Pt₂TaMg (P4/mmm) by MACE-MPA-0 (machine-learned potential) → G_H 73.81 GPa, modulus of elasticity (Hill average) 190.5 GPa, elastic constant C11 265.0 GPa, elastic constant C12 97.67 GPa, elastic constant C13 116.9 GPa, elastic constant C33 185.1 GPa